DFT results

monoclinic H$_{4}$CrO$_{2}$Cl$_{2}$ (space group C2/m), magnetic configuration: parallel / DFT (r2SCAN) / net magnetic moment μ: 0.44 μ_B/atom
rhombohedral ScFeCr$_{2}$O$_{6}$ (space group R3) / hybrid DFT (HSE06) (remark: not the ground state) / net magnetic moment μ: 1.10 μ_B/atom